Calculated properties

Q: What does BEEF-vdW on rescaled rev-vdW-DF2 geometries give for Al_Mo in MoSi2(110) (tetragonal, Mo/Si termination, site depth 0.1 Å) (remark: the same calculation in rev-vdW-DF2 missed its lab check on pure metals)?
A: The E_sub (Al replacing Mo, solid Al and Mo as references) is 0.82 eV and the energy change on moving the impurity to this site from an equivalent site 4.6 Å below the surface is -2.44 eV.